First-principles data

At the DFT-PBEsol level, As2K4PPb4Sb [Cm, #8] shows an electron effective mass m* of 0.35 m_e.